First-principles data

BaSrCo2O4 in I-4 by r²SCAN+U => magnetization M 0.00 μB per atom